P vacancy near the Al$_{2}$O$_{3}$/In-terminated InP(001) interface, 8.0 Å into the InP from interface 1, the upper cation-terminated (001) face of InP against Al$_{2}$O$_{3}$, site bonded to 4 In / HSE06 (remark: one site in one model; shallow levels aren't counted) / stable charge with the Fermi level at the VBM of InP: 1 e / stable charge with the Fermi level at the CBM of InP: -1 e
rupture of the silicon–oxygen bond of the low-k organosilicate model compound Si(OSiH$_{3}$)$_{2}$(CH$_{3}$)-OSiH$_{3}$ by the combined action of HF and H$_{3}$O⁺ in an aqueous medium, extra explicit H2O: 3, etchant: 1 mol/L, preassociated, mechanism: associative / r2SCAN-D4/SMD//B3LYP-D4 (remark: this method missed its lab check; the change with temperature is unreliable) / log10 of the Eyring rate per bond in s⁻¹ (80 °C, 1 mol/L of preassociated etchant): -1.3
body-centered cubic tantalum, Ga$_{Ta}$ defect / RPBE (remark: the same calculation in PBEsol missed its lab check) / isotropic principal value of the elastic dipole (positive if it expands the crystal): -2.7 eV
HfZrO4 [Pc], Al on Zr's site next to Ti on Hf's site, polar orthorhombic phase, Hf and Zr in alternate (001) planes, charge -2, spin 1/2, about C1 symmetry, nucleus: Al with 6 O at 1.91 to 2.12 Å, part of the defect, 4.11 Å from the atom with the most spin / HSE06 (remark: the isotropic part lacks core polarization) / principal ²⁷Al hyperfine value (smallest in size): 0.00 MHz / principal ²⁷Al hyperfine value (middle in size): -0.06 MHz / principal ²⁷Al hyperfine value (largest in size): 0.86 MHz
bare (100) surface of MgO, ordered monolayer of the sulfonic acid C8H18O3S (R-SO3H → RSO3* + H*, R = octyl, H* on a surface anion), grafting density 3.79 molecules/nm², 1 per simulation cell / BEEF-vdW on rev-vdW-DF2 geometries (remark: this kind of calculation missed its lab check; such changes were mostly too negative) / change in work function on coating (the step in the vacuum level, with no band bending): 0.92 eV
cleavage of the boron–nitrogen bond of B(OH)$_{2}$-NHBH$_{2}$, a cluster model of BN, by water in aqueous solution, associative reaction in pure water with 3 more waters included explicitly / PBE0-D3(BJ)/SMD//B3LYP-D4 (remark: this method missed its lab check; in ωB97M-V/SMD it lies below a neighboring minimum, so is no barrier from that side) / Gibbs energy of the third transition state relative to the separated reactants (B-N breaks, 25 °C): 66.0 kJ/mol
amorphous HfO$_{2}$ surface at a coverage of 6.7 F atoms per nm², surface Hf atom (bonded to 3 O, 4 F and H; 2.7 Å below the adsorbate-free surface's top heavy atom) beside intact adsorbed Si2H6, adsorbed at a surface density of 0.84 × 10¹⁴ per cm² / r2SCAN ΔSCF on r2SCAN+rVV10 geometries (remark: its lab check passed, but had no case like this; one small patch, and a learned potential made the glass; the surface is metastable, as it has a lower form; less sure for a transition metal in a compound) / core-level Hf 4f7/2 binding-energy shift (relative to the substrate's own line): 0.86 eV / initial-state part of the Hf 4f7/2 shift (relative to the substrate's own line): 0.71 eV / final-state (screening) part of the Hf 4f7/2 shift (relative to the substrate's own line): 0.15 eV
Si3H8 adsorbed on Ni-terminated δ-Ni2Si(100) (axes b < a < c) precovered with 5.7 CO per nm², 1.05 nm² cell / rev-vdW-DF2 (remark: the layer rearranges into a higher form than its reference, and a lower one may exist; it may split as it lands) / net Bader charge on the adsorbate: 0.09 e / work function change on adsorption: -0.37 eV / highest harmonic wavenumber of the adsorbate: 2203 cm-1
cleavage of the Si–Ge bond by aqueous F⁻ in the SiH$_{2}$(GeH$_{3}$)-GeH$_{3}$ cluster model of SiGe, A-type (associative) path, +1 explicit H2O, 1 M etchant / r2SCAN-D4/SMD//B3LYP-D4 (remark: this method missed its lab check; the change with temperature is unreliable; with so few waters the barrier may be far off; ωB97M-V's barriers for Ge and SiGe are far above those from measured etch rates) / log10 of the Eyring rate per bond in s⁻¹ (80 °C, 1 mol/L of etchant): 6.7
metal–ferroelectric–metal stack (P4mm BaTiO$_{3}$ (001) film, RuAl (001) electrodes with Ru termination, short-circuited), monodomain ferroelectric of 17 cation planes with TiO$_{2}$ terminations, CsCl-type RuAl epitaxially strained to it, atomically sharp interfaces / self-consistent HSE06 on r2SCAN+rVV10 geometries (remark: the same calculation in HSE06 missed its lab check; the electrode is strained by up to 5.9%; carriers spilled into the film in r2SCAN+rVV10, so barriers and fields reflect a pinned band edge, not the interface; a hybrid is unreliable in the metal) / electron barrier (interface that the polarization points away from): 1.07 eV / electron barrier (interface that the polarization points toward): 0.24 eV / hole barrier (interface that the polarization points away from): 2.24 eV / hole barrier (interface that the polarization points toward): 3.08 eV
amorphous InZnO_x (In/Zn = 2/1), O atom (bonded to 4 In; 3.61 Å from the defect) at an O vacancy holding one H (charge +1; as H on metal; the missing O was bonded to 3 In and 1 Zn; nearest metals In at 2.3 Å, In at 2.4 Å, In at 2.4 Å, Zn at 2.7 Å and In at 2.9 Å) / r2SCAN (remark: such values missed their lab check; a learned potential made the glass; the structure isn't a minimum in HSE06; includes a lasting rearrangement of the glass) / quadrupole coupling C_Q of ¹⁷O: 1.91 MHz / field-gradient asymmetry η: 0.80
amorphous Ga-Zn oxide (Ga:Zn = 2:1), O atom (bonded to 3 Ga; 3.27 Å from the defect) at interstitial H (charge +1; as a hydroxyl; nearest metals Ga at 2.4 Å, Zn at 2.5 Å, Zn at 2.6 Å, Ga at 2.7 Å and Ga at 3.0 Å) / LAK on r2SCAN geometries (remark: such values missed their lab check; a learned potential made the glass; includes a lasting rearrangement of the glass) / quadrupole coupling C_Q of ¹⁷O: 5.16 MHz
the aqueous equilibrium [La(C3H2O4)(H2O)8]⁺ + C3H2O4²⁻ ⇌ [La(C3H2O4)2(H2O)7]⁻ + H2O, ligand, in any protonation state: malonate / ωB97M-V/SMD//B3LYP-D4 with 12 explicit outer waters (remark: this method missed its lab check; the method's mean absolute error on like measurements is 2.5 log units) / log10 of the binding constant at 25 °C: 1.0 / standard Gibbs energy of reaction at 25 °C: -5.8 kJ/mol
Ru(CO)4 adsorbed on Ru/Si-terminated CsCl-type RuSi(110) precovered with 6.2 CH3 per nm², 0.97 nm² cell / rev-vdW-DF2 (remark: the surface itself rearranges; an adsorbed state may be short-lived) / shortest bond from adsorbate Ru to surface Si: 2.52 Å / shortest bond from adsorbate Ru to surface Ru: 2.85 Å / shortest bond from adsorbate C to surface Ru: 2.02 Å / longest Ru-C bond length within the adsorbate: 2.16 Å / longest C-O bond length within the adsorbate: 1.18 Å
the gas-phase dissociative ionization e⁻ + Zr(NMe2)(OH)2 → Zr(OH)2 + NMe2⁺ (rearranged) + 2 e⁻ / ωB97M-V//ωB97X-D3(BJ) (remark: not checked against measurements; a ground state's spin is unsure) / thermochemical threshold energy at 0 K: 9.80 eV
germanium (100) surface in the 2×1 reconstruction with one hydrogen atom bonded to each dimer atom, F atom (in F2N; bonded to N; one of 2 alike) of reacted NF3 (split into F2N (on Ge) and F (on Ge)), adsorbed at a surface density of 0.78 × 10¹⁴ per cm² / r2SCAN ΔSCF on r2SCAN+rVV10 geometries (remark: not checked against measurements; other products may be lower) / initial-state part of the F 1s shift (relative to F bonded to N in gaseous NF3): -1.83 eV
bare cubic TaN(100), distorted, C atom (bonded to 3 H and Si; one of 3 alike) of intact adsorbed SiHMe3, coverage 0.65 per nm² / r2SCAN+rVV10 (remark: the thin slab distorts; the surface is metastable, as it has a lower form; at best metastable, as a reacted form is lower) / shortest bond length C-H: 1.09 Å / longest bond length C-H: 1.10 Å / bond length C-Si: 1.86 Å / height above the adsorbate-free surface's top heavy atom: 2.6 Å
trinickel silicide (Ni$_{3}$Si) [Pm-3m], sulfur trapped by the silicon vacancy, S in 12-fold Ni coordination / RPBE on rescaled r2SCAN geometries (remark: not checked against measurements; the small cell strains the interstitial, raising its energy) / binding energy of interstitial S to the vacancy (positive if they attract, without zero-point energy): 4.63 eV / binding energy of interstitial S to the vacancy (positive if they attract, with zero-point energy from r2SCAN): 4.68 eV
the gas-phase protolysis AlH(CH3O)(CH3) + CH3OH → AlH(CH3O)2 + CH4 / ωB97X-D3(BJ) / activation entropy at 298 K and 1 bar (from separated reactants, singlet path): -161.3 J/(mol K) / zero-point contribution to the activation enthalpy (from separated reactants, singlet path): -3.5 kJ/mol
B-tantalum pentoxide, B$_{O}$ defect, site 8f (2 × Ta, mean bond length 1.92 Å) / r2SCAN with HSE06 band edges (remark: a charge may not be stable; the host's gap is unsure) / transition level above valence band (-1/-2): 4.17 eV / transition level below conduction band (-1/-2): 0.57 eV
amorphous In-Ga-Zn oxide (In:Ga:Zn = 3:2:1), metal atom (of those within 4 Å) whose 1s level changes most at interstitial H (charge +1) / r2SCAN ΔSCF (remark: not checked against measurements; a learned potential made the glass; some sites include a lasting rearrangement of the glass) / scatter (1σ) of the core-level Ga 2p binding-energy shift (over 16 sites where that is Ga): 0.24 eV / scatter (1σ) of the core-level In 3d binding-energy shift (over 12 sites where that is In): 0.26 eV / scatter (1σ) of the core-level Zn 2p binding-energy shift (over 4 sites where that is Zn): 0.21 eV
Mo(N(CH$_{3}$)$_{2}$)4* → Mo(CH$_{3}$NCH$_{2}$)(N(CH$_{3}$)$_{2}$)3* + H* over Mo(110) at 5.7 preadsorbed CH$_{3}$ per nm², slab cell with a surface area of 1.75 nm² / optB88-vdW//rev-vdW-DF2 (remark: the same calculation in rev-vdW-DF2 missed its lab check on clean surfaces' barriers; any barrier to entering the layer is left out) / energy of the transition state relative to the gas-phase reactant: -0.52 eV
gas-phase dissociative electron attachment e⁻ + V(NtBu)I3 → VI3 + NtBu⁻ / PBE0-D3(BJ)//ωB97X-D3(BJ) (remark: not checked against measurements; the double hybrid and the other functionals disagree) / thermochemical threshold energy at 0 K: 3.60 eV
an O vacancy near the interface of amorphous SiO2 on amorphous InGaZnO4, 0.1 Å into the amorphous SiO2 from interface 2 / TASK (remark: one site in one model; a metastable level in HSE06; a nearby site is lower; a lower state of another sort isn't counted; the same calculation in HSE06 missed its lab check) / transition level above valence band of amorphous InGaZnO4 (+2/+1): 1.83 eV
Nb(110) (clean surface), ordered monolayer of the phosphonic acid C12H27O3P (R-PO(OH)2 → RPO3H* + ½ H2, R = dodecyl), grafting density 5.21 molecules/nm², 2 per simulation cell / rev-vdW-DF2 (remark: not checked against measurements) / reaction energy per molecule (from the uncoated surface and the gas, negative if favourable): -3.94 eV / reaction energy per area (from the uncoated surface and the gas, negative if favourable): -20.5 eV/nm² / work function of the uncoated surface: 4.68 eV
wurtzite ZnO, substitutional Tc on the Zn site, total spin moment of 3 μB in the +2 charge state and 4 μB in the +1 charge state, with a metastable structure in the +2 charge state / HISS (remark: such values missed their lab check) / relaxation energy (charge +2, from the geometry of charge +1): 1.29 eV / Huang Rhys factor (charge +2, from the geometry of charge +1): 33 / effective phonon energy (charge +2, along the +2/+1 configuration coordinate): 37 meV / relaxation energy (charge +1, from the geometry of charge +2): 1.36 eV / Huang Rhys factor (charge +1, from the geometry of charge +2): 35 / effective phonon energy (charge +1, along the +2/+1 configuration coordinate): 35 meV
the reaction SiH4* → SiH3* + H* on Si-terminated PtSi(011) (axes b < a < c) precovered with 10.1 F per nm², 1.58 nm² cell / rev-vdW-DF2 (remark: this method missed its lab check on clean surfaces' barriers; the layer has a lower arrangement that the search missed; the surface itself rearranges; counts from the reactant's rearranged layer; the top may be too high, as its layer is in a higher form than the reactant's; may include a further rebuilding of the surface; the barrier may be too low, as DFT didn't follow the whole path; it binds differently on the clean surface) / energy of the transition state less that on the clean surface, both relative to the gas: 0.53 eV
alpha-quartz silica, (N$_{O}$ + Li$_{i}$) complex, charge +1, spin 1/2, about C1 symmetry, nucleus: Si with 3 O at 1.60 to 1.61 Å and 1 N at 1.73 Å, 1.73 Å from the atom with the most spin / r2SCAN on HSE06 geometries / net spin on the atom (in its Voronoi cell): -0.001 electrons
ordered Ga$_{0.75}$Al$_{0.25}$P [P-43m], Er$_{Ga}$ defect, ordered alloy, under the most favorable growth conditions for the defect, Δμ_Er = -2.61 eV and Δμ_Ga = 0 eV relative to the elemental phases / r2SCAN with HSE06 band edges (remark: the defect may not keep this charge in a larger cell; the guest's 4f shell is frozen; not checked against measurements) / formation energy with Fermi level at valence band top (charge +1): 2.89 eV / formation energy with Fermi level at valence band top (charge -1): 4.89 eV / formation energy with Fermi level at valence band top (charge -2): 7.67 eV
amorphous GaZnO_x (Ga/Zn = 1/2), O atom (bonded to 1 Ga and 3 Zn; 2.79 Å from the defect) at interstitial H (charge -1; as a hydroxyl; nearest metals Zn at 2.3 Å, Zn at 2.4 Å, Zn at 2.4 Å, Zn at 2.7 Å and Ga at 2.9 Å) / LAK on r2SCAN geometries (remark: such values missed their lab check; a learned potential made the glass; it may ionize in a larger cell; metals trap two of the electrons, and in HSE06 such forms are almost never as stable as charge +1; includes a lasting rearrangement of the glass) / quadrupole coupling C_Q of ¹⁷O: -1.24 MHz
CH$_{3}$N(CH$_{2}$)CH$_{2}$* → CH$_{2}$N(CH$_{2}$)CH$_{2}$* + H*, Al/Cu-terminated η2-CuAl(001), axes b < c < a / RPBE//rev-vdW-DF2 / activation barrier from the adsorbed reactant: 1.31 eV
silicon (111) surface terminated with one OH group per outermost atom, band of the Si-O stretch of OH bonded to Si (one mode per cell), 1.2 nm² per periodic cell / rev-vdW-DF2 (remark: not checked against measurements; an idealized termination) / infrared intensity (per cell, field normal to the surface): 300 km/mol